crystal	symmetry	case	method	remark	result
Al5 Mn2 Y1	I4/mmm, no. 139	neutral Va_Al (13-fold site), 32-atom cell	HSE12s	-	average DOS within approximately ±0.4 eV of the Fermi level 0.326 states/eV per atom; spin polarization near the Fermi level -28.25 %; net magnetic moment of the simulation cell (spin only) 30.82 Bohr magnetons; maximum spin magnetic moment on a single atom 4.236 Bohr magnetons
Hf$_{8}$C$_{3}$N$_{2}$	C2/m, monoclinic	$\mathrm{V_{C}}$ (q = 0) (site 2 of 2), 26-atom cell	SCAN+rVV10	-	average DOS within approximately ±0.4 eV of the Fermi level 0.499 states/eV per atom
Ni4AgIn	F-43m	-	r²SCAN	not the ground state; doubtful	average DOS within approximately ±0.4 eV of the Fermi level 0.983 states/eV per atom
YZn$_{12}$	C2/m, monoclinic	$\mathrm{Au_{Zn}}$ (site 3 of 3), 1 in 24	HISS	-	average DOS within approximately ±0.4 eV of the Fermi level 0.193 states/eV per atom
Ag$_{5}$Al$_{4}$	I4/mmm, tetragonal	$\mathrm{C_{i}}$ (q = 0), 27-atom cell	r²SCAN	-	average DOS within approximately ±0.4 eV of the Fermi level 0.308 states/eV per atom
pyrochlore La$_{2}$Ir$_{2}$O$_{7}$	-	$\mathrm{Cl_{O}}$ (next to 4 La), 1 in 28	vdW-DF-C09	-	average DOS within approximately ±0.4 eV of the Fermi level 0.413 states/eV per atom
InGa3N3As	Cm	Si substituting for N (next to 3 Ga and 1 In), 1 in 12	HSE	-	average DOS within approximately ±0.4 eV of the Fermi level 0.076 states/eV per atom
D03 Fe3Ga	Fm-3m	Mn substituting for Ga, 1 in 8	r²SCAN	-	average DOS within approximately ±0.4 eV of the Fermi level 0.660 states/eV per atom; spin polarization near the Fermi level -46.98 %; net magnetic moment of the simulation cell (spin only) 65.08 Bohr magnetons; maximum spin magnetic moment on a single atom 3.107 Bohr magnetons
Zr4GaC2P	P-6m2	-	DFT-LDA	-	average DOS within approximately ±0.4 eV of the Fermi level 0.429 states/eV per atom
Sc$_{2}$Co$_{12}$P$_{7}$	P$\bar{6}$, hexagonal	$\mathrm{Co_{Sc}}$ (q = 0) (12-fold site), 42-atom cell	GGA-PBEsol	doubtful: the average over energy may be far from the value at the Fermi level itself, and can even change the other way	average DOS within approximately ±0.4 eV of the Fermi level 0.766 states/eV per atom; spin polarization near the Fermi level -0.51 %
Ba$_{4}$Mg$_{2}$RhCu	P$\bar{6}$m2, hexagonal	-	vdW-DF2	-	average DOS within approximately ±0.4 eV of the Fermi level 0.882 states/eV per atom
PdWP$_{2}$	P6$_{3}$/mmc, hexagonal	$\mathrm{Se_{P}}$, 1 in 16	r²SCAN	-	average DOS within approximately ±0.4 eV of the Fermi level 0.274 states/eV per atom
La10In3Sb3	P-62m	neutral In vacancy, 32-atom cell	r²SCAN	-	average DOS within approximately ±0.4 eV of the Fermi level 1.054 states/eV per atom
Ba$_{2}$FeBiO$_{6}$	I4/mmm, tetragonal	$\mathrm{H_{i}}$ (q = 0), 30-atom cell	r²SCAN+rVV10	not the ground state	average DOS within approximately ±0.4 eV of the Fermi level 0.134 states/eV per atom; spin polarization near the Fermi level 48.35 %; net magnetic moment of the simulation cell (spin only) 10.21 Bohr magnetons; maximum spin magnetic moment on a single atom 3.230 Bohr magnetons
Cu$_{3}$In$_{2}$	P$\bar{3}$m1, trigonal	-	HSE03	-	average DOS within approximately ±0.4 eV of the Fermi level 0.199 states/eV per atom
Mo$_{5}$Ag$_{2}$	I4/mmm, tetragonal	$\mathrm{Zn_{Ag}}$, 10% Zn	rVV10	doubtful: the cells may differ in a second way, such as a distortion that only some of them made, so their differences needn't come from the stated change	average DOS within approximately ±0.4 eV of the Fermi level 0.765 states/eV per atom
Mn$_{3}$Fe$_{3}$Pt$_{2}$Ni$_{2}$	P4mm, tetragonal	$\mathrm{Al_{Fe}}$ (next to 8 Fe and 4 Mn), 16.7% Al	TASK	-	average DOS within approximately ±0.4 eV of the Fermi level 0.483 states/eV per atom; spin polarization near the Fermi level -41.32 %; net magnetic moment of the simulation cell (spin only) 41.73 Bohr magnetons; maximum spin magnetic moment on a single atom 3.984 Bohr magnetons
Hf$_{2}$RuSi$_{2}$	C2/m, monoclinic	$\mathrm{Mn_{Ru}}$, 1 in 6	GGA-PBEsol	-	average DOS within approximately ±0.4 eV of the Fermi level 0.505 states/eV per atom
GeSiCSn	Pm	neutral C vacancy (next to 1 Si), 32-atom cell	r²SCAN+SOC	-	average DOS within approximately ±0.4 eV of the Fermi level 0.164 states/eV per atom
Ti$_{2}$Ru	P4/mmm, tetragonal	$\mathrm{V_{Ti}}$ (q = 0) (14-fold site), 24-atom cell	GGA-PBEsol	-	average DOS within approximately ±0.4 eV of the Fermi level 0.870 states/eV per atom
TiNb$_{3}$Co$_{7}$Cu	Cm, monoclinic	-	r²SCAN	-	average DOS within approximately ±0.4 eV of the Fermi level 1.284 states/eV per atom
Ti$_{2}$WIn	P4/mmm, tetragonal	$\mathrm{W_{In}}$ (q = 0), 32-atom cell	r²SCAN	-	average DOS within approximately ±0.4 eV of the Fermi level 0.674 states/eV per atom
Sc$_{5}$IrZn$_{4}$	P4/mmm, tetragonal	-	GGA-PBEsol	-	average DOS within approximately ±0.4 eV of the Fermi level 0.739 states/eV per atom
Pt$_{3}$Te$_{8}$	R$\bar{3}$, rhombohedral	-	DFT-LDA	-	average DOS within approximately ±0.4 eV of the Fermi level 0.484 states/eV per atom